According to r²SCAN+rVV10, CrBaO₃Cl₂ (P1, no. 1) has a cell volume per atom of 21 Å³ per atom.
At the PBE level, ZnIrOsTa (F4̄3m, no. 216) shows a cell volume per atom of 15 Å³ per atom.
According to r2SCAN, BaRhAs (P63/mmc) has a cell volume per atom of 25 Å³ per atom.
According to r2SCAN, BePO₃F (R3, no. 146) has a cell volume per atom of 17 Å³ per atom.
At the r2SCAN level, BeMn₂B₂ (Cmcm, no. 63) shows a cell volume per atom of 9 Å³ per atom.
At the r²SCAN+rVV10 level, PaO2F (P21/c) shows a cell volume per atom of 13 Å³ per atom.
At the PBE level, ZnBeB₆ (R3̄m, no. 166) shows a cell volume per atom of 9 Å³ per atom.
At the r2SCAN level, IrCaNaH₆ (F4̄3m, no. 216) shows a cell volume per atom of 10 Å³ per atom.
At the r2SCAN level, Fe₃MgC (R3̄m, no. 166) shows a cell volume per atom of 12 Å³ per atom.
At the rev-vdW-DF2 level, KAu (R-3m) shows a cell volume per atom of 29 Å³ per atom.
At the r2SCAN level, YRhIn5 (P4/mmm) shows a cell volume per atom of 23 Å³ per atom.
According to r2SCAN, PtZr₂ (Pnma, no. 62) (spin-restricted) has a cell volume per atom of 21 Å³ per atom.